Calculated properties

Formula	Case	Functional	Valence band maximum below the vacuum level [eV]
PbBi<sub>2</sub>Se<sub>4</sub>	two-dimensional crystal	HSE06@PBE	6.2